Compound & Space group & System & Method & Density of states within about 0.2 eV of the Fermi energy [states/eV per atom] \\
\hline
Ir3B2 & Fdd2 & (010) surface, 6.0 Å film & LDA & 0.824 \\